| Crystal | Space group | Case | Method | Net moment [μB per atom] |
|---|---|---|---|---|
| orthorhombic copper stannate | Pmma | - | PBEsol+SOC | 0.2 |
| tetragonal RhCo4(0 0 1) | I4/mmm | 8.7 Å film | PBEsol | 1.5 |
| tetragonal MgPt4Ni4 | I4/mmm | - | LDA | 0.1 |
| VFeGa | - | (110) film, about 10 Å thick, with In for the outermost Ga | optB88-vdW | 0.0 |